Simulation summary

Formula, Symmetry, Case, Theory, E_form [eV atom⁻¹]
AcH₂, Fm3̄m, treated as non-magnetic, r2SCAN+rVV10, -0.70